DFT (LDA) gives WSiC2 (space group P63mc) a density of states within about 0.2 eV of the Fermi energy of 0.479 states/eV per atom.

PET-OMat-S (machine-learned potential) predicts that trigonal SnWS3Se (space group P3m1) (remark: doubtful: it includes the strain energy of another functional's geometry) has an E_f of -0.3 eV atom⁻¹.